Computed values

We ran PBEsol on randomly distributed Li vacancies in intermetallic Al3Li in Pm-3m (defect-to-lattice-site ratio 5.8:100, corresponding to 23% of the lithium positions) and found that its minimum interatomic distance r_min for Li-Li pairs is 3.92 Å, its minimum interatomic distance r_min for Li-Al pairs is 2.78 Å and its minimum interatomic distance r_min for Al-Al pairs is 2.72 Å.